Computed values

| compound | symmetry | case | theory | remark | result | observed |
|---|---|---|---|---|---|---|
| ZrO2 | P42/nmc | - | HSE06 | - | calculated energy band gap 5.77 eV | band gap 5.8 eV (tetragonal) |
| Ti2CN | R-3m | - | LDA | - | DOS near EF (about ±0.2 eV) 0.324 states/eV per atom; average band velocity magnitude at EF 6.112 10⁵ m/s | - |
| Fe2P-type Pt2Ge | P-62m | (10-10) surface, 17.6 Å film | PBEsol | - | surface energy per unit area 1.60 J/m² | - |
| HfSnS4 | C2/m | - | LDA | - | calculated energy band gap 0.00 eV | - |
| zinc blende aluminum monophosphide | F-43m | neutral missing phosphorus atom, 54-atom host supercell, P-rich regime | LDA | doubtful: it includes the strain energy of another functional's geometry | formation enthalpy 4.27 eV | - |
| monoclinic As2Te3 (arsenic(III) telluride) | C2/m | two-dimensional crystal, number of layers: 2 | PBE0@PBE | - | calculated energy band gap 1.44 eV | bulk As2Te3 (C2/m): band gap 1.0 eV (298 K) |
| monoclinic Ge4 S1 Se2 Te1 | Pm | neutral missing tellurium atom, 32-atom simulation cell | rev-vdW-DF2 | - | avg. 1NN radial relaxation around the defect (+ outward, − inward) -0.564 Å; greatest distance moved by any host atom 0.602 Å | - |
| L10 NiPt | P4/mmm | - | SevenNet-l3i5 (machine-learned potential) | - | mean atomic volume 13.4 Å³/atom | - |
| LiMgAs | P4/nmm | (100) surface, 11.8 Å film | rev-vdW-DF2 | - | E_vac − EF 3.91 eV | - |
| SrS (strontium monosulfide) | - | (001) thin film, thickness of about 12 Å, with substitution of the outermost Sr by Ba | PBEsol | - | EA 1.17 eV | - |
| BeSnAs2 | R3m | - | PBE | - | bulk modulus B 59 GPa | - |
| BiSb3O4Br4 | I4mm | - | PBE+D3(BJ) | - | mean atomic volume 20.1 Å³/atom | - |
| monoclinic Ge1 O6 Si2 | C2 | neutral missing germanium atom, vs. pure elements, 36 atoms/cell | SevenNet-0 (machine-learned potential) | - | formation enthalpy 12.51 eV | - |
| trigonal Ge6 Si5 Sn1 | P3m1 | neutral missing germanium atom (site 5 of 6), 48-atom simulation cell | PBEsol | doubtful: the moment doesn't fit the electron count, so bands are partly filled on this k-mesh | net μ_spin per cell 1.121 Bohr magnetons; maximum spin magnetic moment on a single atom 0.089 Bohr magnetons | - |
| B2 TiRu(110) surface | Pm-3m | slab thickness = 10.9 Å | PBEsol | doubtful: it includes the strain energy of another functional's geometry | surface energy per unit area 2.86 J/m² | - |
| rhombohedral Ga1 In1 Te2(11-20) surface | R-3m | slab thickness = 6.4 Å | BLYP | - | E_vac − EF 4.14 eV | - |